amorphous HfO2 with 6.7×10¹⁴ OH/cm², reaction HfCl4 → HfCl3* + Cl* at a full inhibitor layer of benzenethiol (bound by PhSH + OH* → C6H5S* + H2O; 4.2 per nm²), 1.19 nm² supercell
functional: r²SCAN+rVV10
remark: one patch of a glass that a learned potential made
r‡(Hf–O) for the reacting atoms: 2.14 Å
shorter forming-or-breaking Cl-Hf distance at the TS: 2.68 Å
transition-state Cl-Hf distance of the reacting pairs, longer of the two: 3.09 Å